We ran RPBE-D3//r²SCAN+rVV10 on NF3 adsorbed on amorphous HfO2 with 6.7 F per nm² (coverage 0.84 per nm², intact) (remark: not checked against measurements; one small patch, and a learned potential made the glass; the surface is metastable, as it has a lower form; at best metastable, as a reacted form is lower in r2SCAN+rVV10) and found that its adsorption energy (negative if bound) is -0.22 eV.
We ran rev-vdW-DF2 on CH3 adsorbed on Al/Co-terminated CoAl(110) precovered with 7.7 Al(CH3) per nm² (0.91 nm² cell) (remark: this method missed its lab check on clean surfaces) and found that its adsorption energy (negative if bound) is -0.77 eV and its change in adsorption energy from the clean surface (positive if weaker) is 1.54 eV.